Computed values

When BaHg in Pm-3m is calculated with r2SCAN+rVV10, the energy of formation is -0.60 eV per atom. We ran r2SCAN+rVV10 on Ga15P5Se11 in Cm and found that its energy of formation is -0.60 eV per atom. When CsRbCd3Te4 in No. 46 is calculated with r2SCAN+rVV10, the energy of formation is -0.84 eV per atom. When chalcopyrite ZnSnAs2 in I-42d is calculated with HSE06, the energy of formation is -0.25 eV per atom. In experiments on ZnSnAs2 (I-42d), the formation enthalpy is -58.6 kJ/mol. When Cu2MoO4 in No. 148 is calculated with r2SCAN+U, the energy of formation is -1.31 eV per atom. We ran r2SCAN on V3WRe in I4mm and found that its energy of formation is -0.26 eV per atom. When Sc3P2Te in No. 164 is calculated with r2SCAN+rVV10, the energy of formation is -1.65 eV per atom. We ran r2SCAN+rVV10 on BaGaP2N5 in No. 19 and found that its energy of formation is -0.99 eV per atom. When YRh5 in No. 191 is calculated with r2SCAN, the energy of formation is -0.32 eV per atom. When Ti6PtPb in No. 200 is calculated with r2SCAN, the energy of formation is -0.40 eV per atom. When Cu2O in Fd-3m is calculated with r2SCAN+U, the energy of formation is -0.36 eV per atom. In the lab, Cu2O (cuprite, Pn-3m) shows a formation enthalpy of -168.6 kJ/mol (298 K). We ran r2SCAN+rVV10 on CsYMnS3 in No. 63 and found that its energy of formation is -1.84 eV per atom.